First-principles data

Task: estimate the r2SCAN+rVV10 result for a surface Si atom (bonded to 3 Si, and to Si of the adsorbate; 0.3 Å below the adsorbate-free surface's top heavy atom) beside reacted SiH3Cl (split into SiH3 (on Si) and Cl (on Si)) on bare Si(100), with buckled dimers (p(2×2)) (coverage 0.85 per nm²) (remark: other products may be lower).
Answer: shortest bond length Si-Si 2.36 Å, longest bond length Si-Si 2.41 Å and bond length Si-Si (to the adsorbate) 2.34 Å